DFT results

Crystal	Space group	System	Method	Remark	Result
Si	-	C–Bi complex (C$_{\mathrm{Si}}$–Bi$_{\mathrm{Si}}$), N↑ − N↓ equivalent to 1 μB at q = 0 and 0 μB at q = -1	HSE	such barriers missed their lab check, and real ones can be far lower	classical electron-capture energy barrier from the crossing of the configuration-coordinate curves, initial charge 0 0.00 eV; E$_{b}$ (Marcus), electron capture, q = 0 0.00 eV; Marcus barrier for valence-band hole capture by the -1 charge state 1.29 eV
interstitial O near the interface of amorphous HfO2 on amorphous InGaZn4O7	-	0.3 Å into the amorphous HfO2 from interface 2, bonded to 1 O at charge +2, bonded to 1 Hf + 1 In + 1 Zn at charge -2	HSE	one site in one model; the glass itself may hold the carrier; includes a wider rearrangement of the stack; not converged with the cell's size; its depth differs with its charge; this method missed its lab check; includes rebonding	vertical CTL (+2 → +1) referenced to the VBM of a-InGaZn$_{4}$O$_{7}$ 2.84 eV; E$_{relax}$ after vertical transition (+2 → +1) 2.14 eV; ΔQ (+2/+1) 16.9 amu^½ Å
hydroxylated rutile SnO$_{2}$(110) with terminal OH groups at 4.7 per nm² and bridging OH groups at 4.7 per nm²	-	Ga atom (in C2H6GaO; bonded to O and C, and to 2 O of the surface) of the adsorbed product of the step O-GaEt2* + H2O → O-GaEt(OH)* + C2H6 (earlier: GaEt3 binds at O-H and loses Et as C2H6), θ = 0.78 nm⁻²	r2SCAN+rVV10	the product may have lower forms	d_Ga-O 1.84 angstrom; d_Ga-C 1.95 angstrom; distance from Ga to the nearest surface O atom 1.91 angstrom; longest adsorbate–surface Ga–O bond 1.95 angstrom; height h above the top non-H atom of the adsorbate-free slab 0.8 angstrom
4H-SiC	-	Ca-on-Si substitution, 4H polytype, charge 0, spin 1, on the quasi-cubic site of Si, about Cs symmetry, nucleus: C with 4 Si at 1.87 to 1.90 Å, 2.78 Å from the atom with the most spin, mean of 2 alike	HSE	-	¹³C Fermi contact term a 9.21 MHz; anisotropic ¹³C HFC A$_{aniso}$ (A∥ = A$_{iso}$ + 2A_aniso) 2.88 MHz; Voronoi spin population of the atom 0.051 electrons; s contribution to the site's PAW-sphere spin magnetisation 0.004 electrons; p-orbital spin population in the atom's PAW sphere 0.029 electrons
a shorted capacitor of wurtzite Al0.67Sc0.33N (0001) on Pt(111) and under Ti(0001)	-	8 cation planes thick, ordered alloy with zigzag chains of the rarer cation, fcc Pt and hcp Ti strained to fit the film, single domain, polarized away from the top interface	r2SCAN+rVV10	not checked against measurements	average out-of-plane polar cation–anion displacement in the bulk 0.50 angstrom
a-GaZnO (Ga:Zn = 1:5)	-	O atom (bonded to 4 Zn; 3.79 Å from the defect) at an O vacancy (charge +2; the missing O was bonded to 4 Zn; nearest metals Zn at 2.3 Å, Zn at 2.4 Å, Zn at 2.6 Å, Zn at 3.3 Å and Zn at 3.4 Å)	r²SCAN	not checked against measurements; a learned potential made the glass; without the cell's charged background, about 0.2 eV higher per unit of positive charge; with the core hole its sign may differ	O 1s binding energy shift without final-state effects, relative to the O average in the defect-free film -0.09 eV; initial-state ΔBE(O 1s) vs. the same atom without the defect -0.09 eV
Hf monomer on bare TaC(100)	-	-	transition-state theory on r2SCAN+rVV10	this method missed its lab check on barriers	site-to-site jump frequency per path along the easiest direction at 25 °C 9.4e+08 s⁻¹; site-to-site jump frequency per path along the easiest direction at 100 °C 3.7e+09 s⁻¹; site-to-site jump frequency per path along the easiest direction at 250 °C 1.8e+10 s⁻¹; site-to-site jump frequency per path along the easiest direction at 400 °C 4.3e+10 s⁻¹
non-polar orthorhombic (Pbcn) HfO2 with Ba on 6.25% of the cation sites and Nb on 12.5% of the cation sites	-	stress-free, one quasi-random Hf26Nb4Ba2O64 cell	r2SCAN+rVV10	-	average AIM (Bader) charge of Nb 2.88 e; average AIM (Bader) charge of Hf 2.73 e; average AIM (Bader) charge of Ba 1.57 e; average AIM (Bader) charge of O -1.34 e
Zn$_{2}$SnO$_{4}$ (P$_{4122}$) with Sb at 1.5×10²¹ cm⁻³ on 6.25% of Zn sites	-	neutral dopants periodically arranged on sites of symmetry 2 with 4-fold oxygen coordination, undoped lattice constants from r2SCAN, SOC omitted	HSE06 on r2SCAN geometries	not checked against measurements	calculated mean energy of the Sb s level in the gap above the valence band edge 1.44 eV; calculated low-energy edge of the Sb s gap level, E − E$_{V}$ 1.33 eV; calculated upper edge of the Sb s impurity band in the gap, above the VBM 1.50 eV; filling of the Sb s level in the gap 100 %; Sb share of the in-gap Sb s level 30 %
a single O adatom on bare GaN(10-10)	-	-	transition-state theory on PBEsol with r2SCAN+rVV10's prefactor	the same calculation in r2SCAN+rVV10 missed its lab check on barriers; the program warned about an electronic state	site-to-site jump frequency per path along the easiest direction at 25 °C 7.2e-15 s⁻¹; site-to-site jump frequency per path along the easiest direction at 100 °C 2.4e-09 s⁻¹; site-to-site jump frequency per path along the easiest direction at 250 °C 0.0051 s⁻¹; site-to-site jump frequency per path along the easiest direction at 400 °C 16 s⁻¹
NbAl3	I4/mmm	Ta on Nb's site, rich limits set by the pure elements or spontaneous vacancies, ignoring other compounds	r²SCAN	not checked against measurements	solution energy of Ta under Nb-rich conditions, relative to bulk Ta 0.43 eV; solution energy of Ta under Al-rich conditions, relative to bulk Ta -1.49 eV
corundum (Al$_{2}$O$_{3}$)	-	vacancy–Y complex (v$_{\mathrm{O}}$–Y$_{\mathrm{Al}}$), charge +1, spin 1/2, about C1 symmetry, nucleus: Y with 9 O at 2.07 to 3.04 Å, part of the defect, 3.06 Å from the atom with the most spin	HSE	-	Voronoi spin population of the atom 0.237 electrons; s contribution to the site's PAW-sphere spin magnetisation 0.028 electrons; p-orbital spin population in the atom's PAW sphere 0.083 electrons; integrated d spin density inside the atomic PAW sphere 0.114 electrons; atomic f spin population ρ$_{f}$ (PAW sphere) 0.005 electrons
outward diffusion of O at the Al-terminated γ-TiAl(110) surface	-	indices of the four-atom cell, the most weakly bound atom of an adsorbed layer of 10.2 O atoms/nm² (7 per cell), with the others left on the surface, from its most stable site up to 2.15 Å deep to that on the surface	r2SCAN+rVV10 on rescaled rev-vdW-DF2 geometries	not checked against measurements; the slab may have a lower magnetic state; metastable, as a structure with another adatom moved lies lower; a lower minimum on the inner side makes the barrier from there higher; the saddle leads to a state with another adatom moved	effective barrier for the overall process, ZPE not included 0.72 eV
bare Cu2O(111)	-	O atom (in C2F3O2; bonded to C, and to Cu of the surface) of reacted CF3COOH (split into C2F3O2 (on Cu) and H (on O)), coverage 0.81 per nm²	r2SCAN ΔSCF on r2SCAN+rVV10 geometries	its lab check passed, but had no case like this; another termination may be more stable; the surface is metastable, as it has a lower form; includes a rearrangement of the slab; other products may be lower	O 1s BE (vs. E$_{vac}$ of the adsorbate-free surface, one-point calibration to experiment) 537.31 eV; O 1s chemical shift referenced to the substrate's own O 1s line 1.57 eV; initial-state part of BE(O 1s) − BE(substrate O 1s) -0.13 eV; screening component of the substrate-referenced oxygen 1s binding-energy shift 1.70 eV
Ir(hexafluoroacetylacetonate)* + O* → Ir* + CF$_{3}$C(O)$_{2}$CHC(CF$_{3}$)O* on Ir(100)	-	hfac: hexafluoroacetylacetonate	r2SCAN+rVV10//rev-vdW-DF2	this method puts whole depositions too far uphill	reaction energy with each species adsorbed separately 0.54 eV
substitutional Pd on the Ni site in amorphous Ni$_{50}$Zr$_{50}$	-	average over sites	RPBE on r2SCAN geometries	the same calculation in r2SCAN missed its lab check; a learned potential made the glass; only 1 site gave a value; sites were chosen for an easy hop of the host's atom	activation energy offset from nickel self-diffusion by vacancy hopping (migration energy difference minus vacancy binding energy) -0.02 eV
pristine (010) facet of β-phase Ga$_{2}$O$_{3}$	-	surface Ga atom (bonded to 3 O, and to N of the adsorbate; 0.1 Å below the adsorbate-free surface's top heavy atom) beside intact adsorbed aniline, θ = 0.73 nm⁻²	HSE06 ΔSCF on r2SCAN+rVV10 geometries	its lab check passed, but had no case like this; the surface is metastable, as it has a lower form	Ga 2p3/2 chemical shift referenced to the substrate's own Ga 2p3/2 line -0.16 eV
Si2CN4	Aea2	Mo on Si's site, with the pure elements as reservoirs	HSE	a hybrid suits this metal reservoir poorly; not checked against measurements	E$_{f}$(q = -2, E$_{F}$ = E$_{VBM}$) 12.72 eV; E$_{f}$(q = -3, E$_{F}$ = E$_{VBM}$) 18.39 eV
a-InGaO (In:Ga = 1:1)	-	O atom (bonded to 1 In and 2 Ga; 3.30 Å from the defect) at an O vacancy (charge +2; the missing O was bonded to 2 In and 1 Ga; nearest metals In at 2.1 Å, In at 2.7 Å, Ga at 3.0 Å, Ga at 3.0 Å and Ga at 3.2 Å)	HSE06 on r2SCAN geometries	such values missed their lab check; a learned potential made the glass; includes a lasting rearrangement of the glass	¹⁷O NMR quadrupolar coupling parameter C_Q 5.77 MHz
the aqueous cleavage of the Si-O bond of Si(CH3)2(OH)-OSiH3 (a cluster model of a low-k organosilicate) by H3PO4 with H3O⁺	-	3 further explicit waters, etchant at 1 mol/L, its parts already together, direct path with no adduct	ωB97M-V/C-PCM//B3LYP-D4	this method missed its lab check	ΔG of the reactant complex vs. separated reactants (25 °C) 26.3 kJ mol⁻¹; ΔG(separated reactants → TS, 25 °C) for concerted Si–O bond formation and cleavage with 2 H transfers 88.5 kJ mol⁻¹; product-complex free energy at 25 °C, referenced to the free reactants 34.1 kJ mol⁻¹
pristine (110) facet of Ta	-	ordered monolayer of the sulfonic acid C6H6O3S (R-SO3H → RSO3* + ½ H2, R = phenyl), 3.72 × 10¹⁴ molecules/cm², 2 per cell	rev-vdW-DF2	not checked against measurements	φ (uncoated substrate) 5.02 eV
monoclinic HfO2	P21/c	Al on Hf's site next to Nb on Hf's site, in its lowest form at each charge	DD-r2SCAN	not checked against measurements	defect relaxation volume for q = 0 -7.8 Å³; slope of the defect formation energy versus biaxial strain in the (001) plane (tensile positive) for charge state 0 267 meV/%; dE_f/dε (uniaxial stress ∥ [100], tensile ε > 0, q = 0) 56 meV/%
α-cristobalite SiO$_{2}$(101) surface with 4.9 single silanol groups per nm²	-	C atom (in a molecule with no bond to the surface; bonded to H and 2 C; one of 5 alike) of intact adsorbed PhSH, θ = 0.61 nm⁻²	PBEsol ΔSCF on r2SCAN+rVV10 geometries	not checked against measurements	core-level C 1s binding-energy shift (relative to C bonded to H and 2 C in gaseous PhSH, a mean over 5 such atoms) -0.13 eV
gas-phase abstraction Sc(N(CH$_{3}$)$_{2}$)3 + OH → Sc(CH$_{3}$NCH$_{2}$)(N(CH$_{3}$)$_{2}$)2 + H$_{2}$O	-	-	PBE0-D3(BJ)//ωB97X-D3(BJ)	the same calculation in ωB97M-V missed its lab check on activation energies; the saddle lies below the separated products	ΔH‡(298 K) relative to separated reactants on the doublet surface -221.3 kJ mol⁻¹
a-InGaO (In:Ga = 2:1)	-	O atom (bonded to 3 In at 2.02 to 2.12 Å), defect-free, melt-quenched sample 7	r²SCAN	such values missed their lab check; a learned potential made the glass	¹⁷O NMR quadrupolar coupling parameter C_Q 4.94 MHz; electric field gradient asymmetry parameter 0.18
wurtzite GaN with Fe on 4.17% of the cation sites	-	stress-free, one quasi-random Ga46Fe2N48 cell, lowest unconstrained path found for polarization reversal in 48 formula units	HSE06 on r2SCAN+rVV10 geometries	not checked against measurements	switching barrier E$_{b}$ 113.7 meV per formula unit
aqueous [CrBr(H2O)5]²⁺	-	octahedral, quartet	B3LYP-D4/C-PCM with 12 explicit outer waters	-	average Cr–Br bond length 2.523 angstrom; mean Cr–O(H2O) bond length 2.007 angstrom; number of solute–H···OH₂ hydrogen bonds to the outer waters 10; number of hydrogen bonds donated to the solute by outer-shell water molecules 2
ZrO$_{2}$:(Al,Cl) in the polar Pca2₁ phase, 6.25% cation-site Al and 3.12% anion-site Cl	-	fully relaxed Zr$_{30}$Al$_{2}$O$_{62}$Cl$_{2}$ supercell, one special quasi-random structure	r2SCAN+rVV10	-	effective coordination number of aluminum 5.3; average bond distance of Al to its bonded neighbors 1.925 angstrom; effective coordination number of zirconium 6.4; average bond distance of Zr to its bonded neighbors 2.138 angstrom; effective coordination number of oxygen 3.2; average bond distance of O to its bonded neighbors 2.120 angstrom
CsCl-type RuAl Σ3 (111)[1$\bar{1}$0] symmetric tilt boundary with Zn replacing Al	-	1.62 solutes per nm² of boundary	GGA-PBEsol	not checked against measurements	segregation energy at the most favourable site relative to the corresponding bulk RuAl site, negative if bound -0.59 eV
zinc-blende GeSi	F-43m	Rh on Ge's site, ordered model, neutral, 1 unpaired electron, 1e20 defects/cm³	HSE06 (partly with r2SCAN force constants) + T-matrix and Boltzmann transport	the same calculation in r2SCAN missed its lab check; leaves out scattering by the defect's spin or reorientation; rough, as its electronic state depends on the k-points; the real, disordered material conducts heat much less well	mode-averaged phonon-defect scattering rate at ν = 0.5 THz 0.88 ns⁻¹; mode-averaged phonon-defect scattering rate at ν = 1 THz 97 ns⁻¹; mode-averaged phonon-defect scattering rate at ν = 1.5 THz 140 ns⁻¹; mode-averaged phonon-defect scattering rate at ν = 2 THz 41 ns⁻¹; mode-averaged phonon-defect scattering rate at ν = 3 THz 75 ns⁻¹; mode-averaged phonon-defect scattering rate at ν = 4 THz 70 ns⁻¹
amorphous oxide with a metal composition of In:Ga:Zn = 2:3:1	-	O atom (neighbours Ga at 1.84 Å (which has 4 O), Ga at 2.05 Å (5 O), Zn at 2.14 Å (5 O), Zn at 2.34 Å (4 O)), defect-free, melt-quenched sample 3, broadened by 1 eV, energy scale aligned to the experimental peak of ZnO	r2SCAN with a full core hole	not checked against measurements; a learned potential made the glass	O K-edge XAS peak cross-section (1st of 3 peaks) 1.49 Mb; maximum cross-section σ$_{max}$ of O K-edge absorption peak 2 of 3 0.52 Mb; photoabsorption cross-section σ at the 3rd of 3 O K-edge peaks 0.50 Mb
CaO:Sr (rock salt, 8 Sr_Ca in 16 f.u.)	-	one SQS supercell relaxed to zero stress, P1 symmetry	r2SCAN+rVV10	not checked against measurements	Ca effective coordination number 6; largest deviation of Ca from its ideal lattice site 0.06 angstrom; largest deviation of O from its ideal lattice site 0.12 angstrom